First-principles data

In3GaAs2Sb2 (Cm), (010) surface, 6.6 Å film
functional: r²SCAN
electron affinity: 4.43 eV

HfN (#194), neutral N vacancy defect (VN), 36-atom cell
functional: GGA-PBE
density of states within about 0.4 eV of the Fermi level: 0.261 states/eV per atom

AlBN2 (#156), (11-20)-oriented surface, 5.7 Å film
functional: PET-OMat-S (machine-learned potential)
surface energy: 0.54 J/m²

PbZrTe3 (R3m)
functional: rev-vdW-DF2
lattice constant a: 4.095 Å
lattice constant c: 33.28 Å

HfZrO4 (Pc), (010) surface, 10.1 Å film
functional: HSE06@PBE
computed smallest direct gap: 5.301 eV

Mo2SeTe3 (#156)
functional: HSE06@PBE
computed widest gap near the Fermi level: 1.018 eV
computed gap between filled and empty levels: 1.018 eV

NbMoSe4 (#8)
functional: r2SCAN+rVV10
density of states within about 0.2 eV of the Fermi level: 0.515 states/eV per atom

MnP-type PdSi (#62), neutral interstitial Pd (Pd_i), 32-atom cell, Si-rich
functional: r²SCAN
remark: doubtful: it includes the strain energy of another functional's geometry
formation energy: 2.52 eV